Hf3GeN2 [P63/mmc] by r2SCAN → surface energy γ of the lowest-energy face in its most stable termination at the nitrogen-rich limit 1.56 J m-2
TiTa2N4 [Cmcm] by r2SCAN → surface energy γ of the lowest-energy face in its most stable termination at the nitrogen-rich limit 1.28 J m-2, work function of the most stable termination of the lowest-energy surface in the N-rich limit 4.13 eV
NRh₂Zr₄ [Fd3̄m] by r2SCAN → surface energy γ of the lowest-energy face in its most stable termination at the nitrogen-rich limit 1.77 J m-2, work function of the most stable termination of the lowest-energy surface in the N-rich limit 2.96 eV
Hf₄N₂Zn [R3̄m], rich: N by r2SCAN → surface energy γ of the lowest-energy face in its most stable termination at the nitrogen-rich limit 1.68 J m-2, work function of the most stable termination of the lowest-energy surface in the N-rich limit 4.18 eV